formula & space group & case & method & remark & formation energy [eV] \\
\hline
TiTa2NbC4 & R3m & neutral Nb-on-Ta antisite (site 2 of 2), 32-atom cell, from the pure elements & MACE-MPA-0 (machine-learned potential) & - & 0.3 \\
Ge3 Si2 Sn1 & P3m1 & Sn_Ge^0 (site 1 of 6), 48-atom cell, from the pure elements & PET-OMat-S (machine-learned potential) & - & 0.2 \\
sulvanite-type copper tantalum selenide & - & Va_Cu^0, 32-atom cell, from the pure elements & TPSS & doubtful: it includes the strain energy of another functional's geometry & 0.9 \\
ZrHf3O8 & P2/m & neutral Zr-on-Hf antisite (site 1 of 2), 24-atom cell, from the pure elements & SevenNet-l3i5 (machine-learned potential) & - & 0.7 \\